DFT results

formula	symmetry	case	theory	remark	result
CuCoGeSi	Pm	+1.6% uniaxial strain along [010]	DFT-PBE	-	volume 13.6 Å^3/atom
InAgTl4H8	Cmmm	-	DFT (LDA)	-	mean density of states in a window of roughly ±0.4 eV centred on E_F 0.185 states/eV per atom
Al2LuLaO6	R3	-0.5% biaxial strain in the (0001) plane	optB88-vdW	-	hole effective mass m_h* harmonically averaged over directions 1.710 m_0
ordered Sn0.5Ge0.5Te	C2/m	-1.5% biaxial strain in the (100) plane	DFT (r2SCAN)	-	a 22.81 Å; unit cell dimension b 4.304 Å; unit-cell edge length c 7.540 Å; ρ_calc 6.354 g/cm3; mean nearest-neighbour distance 3.021 Å; shortest Sn–X distance (X in the first shell) 3.055 Å
Zn3Mn	Pm-3m	-	PET-OMat-S (machine-learned potential)	not the ground state	lowest q = 0 optical phonon frequency ν_opt (minus sign if imaginary) 156.6 cm^-1
ordered Sn0.125Ge0.875S0.25Se0.75	Pm	+0.8% biaxial strain in the (001) plane	rev-vdW-DF2	-	m_e* 0.24 m_0
Ta2HfC2Si	P3m1	+4.5% shear strain between [0001] and [1-100]	DFT-PBE	-	mean density of states in a window of roughly ±0.2 eV centred on E_F 0.416 states/eV per atom; E(ε) − E(0) 7.076 meV/atom; shear stress 4.524 GPa
Al2CuCo	R3m	+1% biaxial strain in the (10-10) plane	DFT-PBE	-	net magnetic moment μ 0.26 Bohr magnetons per atom